Simulation summary

## MnB2O4 [I-4]
r²SCAN+U+rVV10 results
ΔEf: -2.5 eV/atom

## C3O3N3Cl3 [P-62m]
r²SCAN+D4 results
net spin moment: 0.0 μB per atom

## Cs2CaCl4 [I4/mmm]
r²SCAN+rVV10 results
net spin moment: 0.0 μB per atom

## TiF4 [I-4]
r²SCAN results
calculated Eg (direct): 4.76 eV